Bi₂SeS₂ (space group R-3m)
functional: HSE06 with spin-orbit coupling
signed inversion gap at the HSE06 level (positive if normal, negative if inverted): 0.61 eV
SOC-included electronic gap at the HSE06 level: 0.61 eV
topologically nontrivial band gap calculated with HSE06: 0.00 eV

SrPt₃O₆ (space group Cmmm)
functional: HSE06 with spin-orbit coupling
signed inversion gap at the HSE06 level (positive if normal, negative if inverted): 1.45 eV
SOC-included electronic gap at the HSE06 level: 0.89 eV

cubic cadmium peroxide (space group Pa-3)
functional: HSE06 with spin-orbit coupling
signed inversion gap at the HSE06 level (positive if normal, negative if inverted): 3.23 eV
SOC-included electronic gap at the HSE06 level: 3.16 eV
topologically nontrivial band gap calculated with HSE06: 0.00 eV

Rb₂Te₂ (space group Pbam)
functional: HSE06 with spin-orbit coupling
signed inversion gap at the HSE06 level (positive if normal, negative if inverted): 1.74 eV
SOC-included electronic gap at the HSE06 level: 1.59 eV
topologically nontrivial band gap calculated with HSE06: 0.00 eV